Q: What does PBEsol on HSE06 geometries give for a nearest-neighbor F_O–Y_Zr pair in baddeleyite (ZrO2) (charge -1, spin 1/2, on the O site with 3 Zr at a mean 2.09 Å, about C1 symmetry, nucleus: Zr with 7 O at 2.06 to 2.25 Å, 3.4 Å from the atom with the most spin) (remark: hardly checked against measurements for such a metal; the orbital term is left out, and may be large; the isotropic part lacks core polarization)?
A: The ⁹¹Zr dipolar hyperfine term T (A∥ = a_iso + 2T) is 1.60 MHz.

Q: What does r²SCAN on HSE06 geometries give for N on O's site next to Zr on La's site in hexagonal La2O3 [P-3m1] (charge +3, spin 1/2, on the O site with 4 La at a mean 2.39 Å, about C1 symmetry, nucleus: Zr with 5 O at 2.08 to 2.17 Å and 1 N at 2.25 Å, part of the defect, 2.25 Å from the atom with the most spin) (remark: the isotropic part lacks core polarization; in a test radical the isotropic part was over 25% off the all-electron value)?
A: The ⁹¹Zr dipolar hyperfine term T (A∥ = a_iso + 2T) is -1.73 MHz.

Q: What does HSE give for La on Hf's site next to Ta on Hf's site in HfZrO4 [Pc] (polar orthorhombic phase, Hf and Zr in alternate (001) planes, charge -1, spin 1/2, about C1 symmetry, nucleus: Zr with 7 O at 2.04 to 2.26 Å, 3.45 Å from the atom with the most spin) (remark: hardly checked against measurements for such a metal; the isotropic part lacks core polarization)?
A: The ⁹¹Zr dipolar hyperfine term T (A∥ = a_iso + 2T) is -0.45 MHz.

Q: What does r²SCAN on HSE06 geometries give for a nearest-neighbor Ca_Y–Zr_Y pair in C-type Y2O3 (charge +1, spin 1/2, on the Y site with 6 O at a mean 2.28 Å and the Y site with 6 O at a mean 2.28 Å, about C1 symmetry, nucleus: Zr with 6 O at 2.07 to 2.22 Å, part of the defect, 5.59 Å from the atom with the most spin) (remark: the isotropic part lacks core polarization; in a test radical the isotropic part was over 25% off the all-electron value)?
A: The ⁹¹Zr dipolar hyperfine term T (A∥ = a_iso + 2T) is -0.03 MHz.

Q: What does DD-PBE0 on HSE06 geometries give for a nearest-neighbor Ti_Hf–Zr_Hf pair in polar orthorhombic HfO2 [Pca2_1, no. 29] (charge -2, spin 1, about C1 symmetry, nucleus: Zr with 7 O at 2.03 to 2.35 Å, part of the defect, 3.67 Å from the atom with the most spin) (remark: hardly checked against measurements for such a metal; the electron may be partly the host's own; the isotropic part lacks core polarization)?
A: The ⁹¹Zr dipolar hyperfine term T (A∥ = a_iso + 2T) is -0.19 MHz.

Task: estimate the DD-PBE0 on HSE06 geometries result for a nearest-neighbor La_Zr–H_i pair in zircon-type ZrSiO4 (charge +1, spin 1/2, about C1 symmetry, nucleus: Zr with 8 O at 2.06 to 2.30 Å, 2.22 Å from the atom with the most spin) (remark: this charge is never the stable one; the isotropic part lacks core polarization).
Answer: ⁹¹Zr dipolar hyperfine term T (A∥ = a_iso + 2T) 0.56 MHz